First-principles data

PbCd2SeTe2 (Cm)
functional: DFT (PBEsol)
remark: without LO-TO splitting
ω_max(Γ): 180 1/cm

Y-Cu-Ga compound YCu3Ga2 (P63/mmc, no. 194)
functional: DFT (PBEsol)
remark: without LO-TO splitting
ω_max(Γ): 248 1/cm

Ti-Ta-Ru-Cu compound Ti4TaRu3Cu2 (R3m, no. 160)
functional: PET-OMAD-S (machine-learned potential)
remark: without LO-TO splitting
ω_max(Γ): 252 1/cm

Co-Ni-Cu compound CoNiCu4 (P3m1, no. 156)
functional: EAM (force field)
remark: without LO-TO splitting
ω_max(Γ): 299 1/cm

Ta-Co compound Ta6Co7 (R-3m, no. 166)
functional: EAM (force field)
remark: without LO-TO splitting
ω_max(Γ): 367 1/cm

Ru-Rh compound RuRh4 (I4/m, no. 87)
functional: DFT (PBEsol)
remark: without LO-TO splitting
ω_max(Γ): 218 1/cm

cobalt gallium germanide (Co2GaGe) (Fm-3m, no. 225)
functional: DFT (PBEsol)
remark: without LO-TO splitting
ω_max(Γ): 220 1/cm

Sc-Pd-Zn compound Sc2PdZn6 (C2/m, no. 12)
functional: SevenNet-0 (machine-learned potential)
remark: doubtful: it relaxed to a cell whose proportions differ from the given one's by over 8%; without LO-TO splitting
ω_max(Γ): 226 1/cm

Ru-Co-Cu compound Ru3Co2Cu (Amm2, no. 38)
functional: PET-OMat-S (machine-learned potential)
remark: without LO-TO splitting
ω_max(Γ): 268 1/cm

Pd-Ni-Au compound PdNiAu6 (I4/mmm, no. 139)
functional: DFT (PBEsol)
remark: without LO-TO splitting
ω_max(Γ): 203 1/cm

hafnium zirconium tungsten carbide (HfZrW2C4) (C2/m, no. 12)
functional: DFT (PBEsol)
remark: without LO-TO splitting
ω_max(Γ): 694 1/cm

Sc-Pd-Sn compound ScPd6Sn2 (P-62m, no. 189)
functional: DFT (PBEsol)
remark: without LO-TO splitting
ω_max(Γ): 257 1/cm

hafnium molybdenum germanide (Hf4MoGe3) (I4/mcm, no. 140)
functional: DFT (PBEsol)
remark: without LO-TO splitting
ω_max(Γ): 274 1/cm

Fe-Ni compound FeNi6 (I4/mmm, no. 139)
functional: DFT (PBEsol)
remark: without LO-TO splitting
ω_max(Γ): 300 1/cm

Fe-Co-Ni compound FeCo5Ni12 (Cmmm, no. 65)
functional: DFT (PBEsol)
remark: without LO-TO splitting
ω_max(Γ): 292 1/cm

Rh3Ni (Pmmm)
functional: PET-OMat-S (machine-learned potential)
remark: without LO-TO splitting
ω_max(Γ): 232 1/cm

PtCu2Al (I-4m2)
functional: SevenNet-l3i5 (machine-learned potential)
remark: without LO-TO splitting
ω_max(Γ): 259 1/cm

rubidium sodium gold antimonide (Rb3Na2AuSb2) (R-3m, no. 166)
functional: PET-MAD-S 1.6 (machine-learned potential)
remark: without LO-TO splitting
ω_max(Γ): 165 1/cm

Ca-Ti-Ir compound CaTi2Ir3 (P4/mmm, no. 123)
functional: PET-MAD-S 1.6 (machine-learned potential)
remark: without LO-TO splitting
ω_max(Γ): 328 1/cm

Co-Ni compound CoNi2 (I41/amd, no. 141)
functional: PET-OMat-S (machine-learned potential)
remark: without LO-TO splitting
ω_max(Γ): 275 1/cm

In2Ga3As3Sb2 (Cm)
functional: PET-OMat-S (machine-learned potential)
remark: without LO-TO splitting
ω_max(Γ): 233 1/cm

lanthanum palladium germanide (La3PdGe3) (Imm2, no. 44)
functional: PET-OMat-S (machine-learned potential)
remark: without LO-TO splitting
ω_max(Γ): 219 1/cm

La-Pd-Sn compound LaPd4Sn6 (I-42m, no. 121)
functional: DFT (PBEsol)
remark: without LO-TO splitting
ω_max(Γ): 213 1/cm

Al6PAs5 (C2, no. 5)
functional: DFT (PBEsol)
remark: without LO-TO splitting
ω_max(Γ): 406 1/cm

CoGa2 (Cmcm)
functional: DFT (PBEsol)
remark: without LO-TO splitting
ω_max(Γ): 285 1/cm

titanium molybdenum silicide (TiMoSi) (P-62m, no. 189)
functional: PET-OMat-S (machine-learned potential)
remark: without LO-TO splitting
ω_max(Γ): 439 1/cm

MoPd5 (Cmmm)
functional: DFT (PBEsol)
remark: without LO-TO splitting
ω_max(Γ): 225 1/cm

ZrSnS2Se2 (C2/m, no. 12)
functional: rVV10
remark: without LO-TO splitting
ω_max(Γ): 291 1/cm

Y-Sc-Al compound YSc2Al (P4mm, no. 99)
functional: PET-OMat-S (machine-learned potential)
remark: without LO-TO splitting
ω_max(Γ): 245 1/cm

Ir-Rh compound Ir7Rh3 (C2/m, no. 12)
functional: DFT (PBEsol)
remark: without LO-TO splitting
ω_max(Γ): 220 1/cm

Sr-Ca-Ir compound Sr2CaIr (Pnma, no. 62)
functional: DFT (PBEsol)
remark: without LO-TO splitting
ω_max(Γ): 208 1/cm

Hf-Cr-Al compound HfCrAl4 (Pmma, no. 51)
functional: MACE-MPA-0 (machine-learned potential)
remark: without LO-TO splitting
ω_max(Γ): 424 1/cm